DFT results

| Formula | Space group | Case | Functional | Result |
|---|---|---|---|---|
| RbZnAs | P4/nmm | - | HSE | density 4.674 g/cm³; mean distance to the nearest neighbour 2.885 Å; lattice constant a 4.385 Å; lattice constant c 8.342 Å; mean distance from the Rb site to its 9 nearest neighbours 3.561 Å |
| Sc6TaNbO2 | Fm-3m | - | r²SCAN | density 5.524 g/cm³; mean distance to the nearest neighbour 2.395 Å; lattice constant a 8.846 Å; mean distance from Nb to its 12 nearest neighbours 3.127 Å; mean distance from Ta to its 12 nearest neighbours 3.127 Å |
| TlClBr2 | P1 | - | r2SCAN+D3(BJ) | density 5.287 g/cm³; mean distance to the nearest neighbour 2.688 Å; lattice constant a 6.659 Å; lattice constant b 6.744 Å; lattice constant c 6.824 Å; mean distance from the Tl site to its 6 nearest neighbours 2.717 Å |
| Hf₄PtZn | P4/mmm | - | r²SCAN | density 13.91 g/cm³; mean distance to the nearest neighbour 2.881 Å; lattice constant a 3.268 Å; lattice constant c 10.90 Å; mean distance from the Zn site to its 8 nearest neighbours 2.892 Å |
| Sr2CaSnTe2Se2 | P2/m | - | r²SCAN | density 4.799 g/cm³; mean distance to the nearest neighbour 3.155 Å; lattice constant a 7.792 Å; lattice constant b 4.501 Å; lattice constant c 7.823 Å; β of the conventional cell 109.6 ° |
| Gd2YAg2Al | I4mm | - | GGA-PBEsol | density 7.692 g/cm³; mean distance to the nearest neighbour 3.103 Å; lattice constant a 5.068 Å; lattice constant c 21.72 Å; mean distance from Y to its 8 nearest neighbours 3.114 Å; mean distance from Gd to its 8 nearest neighbours 3.114 Å |
| LaCuAs | P6₃/mmc | - | r²SCAN | density 7.147 g/cm³; mean distance to the nearest neighbour 2.673 Å; lattice constant a 4.150 Å; lattice constant c 8.642 Å; mean distance from the Cu site to its 3 nearest neighbours 2.396 Å |
| HfV₅ | P-3m1 | - | r²SCAN | density 8.155 g/cm³; mean distance to the nearest neighbour 2.589 Å; lattice constant a 4.277 Å; lattice constant c 5.568 Å; mean distance from the Hf site to its 8 nearest neighbours 2.742 Å |
| L12 Pd₃Sn | - | biaxial ε∥ = +3.6%, (001) plane | r²SCAN | density 11.04 g/cm³; mean distance to the nearest neighbour 2.824 Å; shortest distance from Pd to its first shell of neighbours 2.824 Å; longest distance from Pd to its first shell of neighbours 2.931 Å; strain normal to the (001) plane -4.141 % |
| Ba₂IrCu | Amm2 | - | GGA-PBEsol | density 7.808 g/cm³; mean distance to the nearest neighbour 2.759 Å; lattice constant a 4.564 Å; lattice constant b 4.569 Å; lattice constant c 10.82 Å; mean distance from the Ir site to its 2 nearest neighbours 2.464 Å |
| Sr₄MgS₅ | I4/mmm | - | r²SCAN | density 3.433 g/cm³; mean distance to the nearest neighbour 2.833 Å; lattice constant a 4.206 Å; lattice constant c 29.27 Å; mean distance from the Mg site to its 6 nearest neighbours 2.875 Å |
| Cs₂HfSe₃ | Cmcm | - | HSE | density 4.961 g/cm³; mean distance to the nearest neighbour 2.927 Å; lattice constant a 13.36 Å; lattice constant b 9.554 Å; lattice constant c 7.148 Å; mean distance from the Hf site to its 5 nearest neighbours 2.608 Å |